Pd_i in amorphous Ru80P20, initially placed in the largest voids and relaxed, averaged over sites; PBEsol on r²SCAN geometries (remark: not checked against measurements; a learned potential made the glass); incorporation energy with respect to bulk Pd 0.82 eV
zinc-blende CdTe (F-43m), In on Cd's site next to Na on Cd's site, charge 0, atom: Na with 4 Te at 2.94 to 2.98 Å, part of the defect; r2SCAN; net Bader charge on Na in the ground state 0.81 e